r2SCAN+rVV10 predicts that one Cl2 molecule in amorphous phase of TiSi2O6 (at one cell's bottleneck, in a ring of 4 Ti, 5 Si and 9 O atoms, centred 1.96 Å from the nearest atom of the undisturbed glass, closest contact Cl to O 2.65 Å) (remark: not checked against measurements; a learned potential made the glass; for the intact gas, which may also react with the glass) has a permeation activation energy EP (maximum along the most favorable pathway through the glass, measured from the free gas) of 1.77 eV, an activation energy for diffusion, from the most stable site to the top of the easiest path through the glass of 2.34 eV and a zero-point vibrational energy correction to the permeation barrier height of 0.04 eV.
rev-vdW-DF2 on r2SCAN+rVV10 geometries predicts that one N2 molecule in amorphous GeS2 (at one cell's bottleneck, centred 2.39 Å from the nearest atom of the undisturbed glass, closest contact N to S 2.88 Å) (remark: not checked against measurements; a learned potential made the glass; the top is approximate, as no saddle converged) has a permeation activation energy EP (maximum along the most favorable pathway through the glass, measured from the free gas) of 0.65 eV and an activation energy for diffusion, from the most stable site to the top of the easiest path through the glass of 0.81 eV.
r2SCAN on r2SCAN+rVV10 geometries predicts that one He atom in amorphous phase of GeSe2 (remark: not checked against measurements; a learned potential made the glass) has an overall permeation barrier along the optimal minimum-energy path (MEP) through the glass, referenced to the isolated gas species (5-cell median) of 0.32 eV and an overall diffusion barrier along the optimal minimum-energy path (MEP) through the glass, referenced to the lowest-energy site (5-cell median) of 0.31 eV.
r2SCAN+rVV10 predicts that one Ne atom in amorphous Sc2O3 (at one cell's bottleneck, in a ring of 5 Sc and 5 O atoms, centred 1.52 Å from the nearest atom of the undisturbed glass, closest contact Ne to Sc 2.18 Å) (remark: not checked against measurements; a learned potential made the glass; bonds of the glass change; one of the path's saddles is unconfirmed, so the barrier may be too low; a lower path may be missing) has a permeation activation energy EP (maximum along the most favorable pathway through the glass, measured from the free gas) of 2.64 eV, an activation energy for diffusion, from the most stable site to the top of the easiest path through the glass of 2.36 eV and a zero-point vibrational energy correction to the permeation barrier height of 0.05 eV.
r2SCAN+rVV10 predicts that one He atom in amorphous MgAl2O4 (at one cell's bottleneck, in a ring of 4 Al and 4 O atoms, centred 1.67 Å from the nearest atom of the undisturbed glass, closest contact He to Al 2.00 Å) (remark: not checked against measurements; a learned potential made the glass; bonds of the glass change) has a permeation activation energy EP (maximum along the most favorable pathway through the glass, measured from the free gas) of 1.68 eV, an activation energy for diffusion, from the most stable site to the top of the easiest path through the glass of 1.45 eV and a zero-point vibrational energy correction to the permeation barrier height of 0.09 eV.